Computed values

| Crystal | Space group | System | Method | Ionization energy [eV] |
|---|---|---|---|---|
| Y3GaS6 | Cmc21 | (111) surface, ending in GaS over S, from the bulk band edges | HSE06 | 6.26 |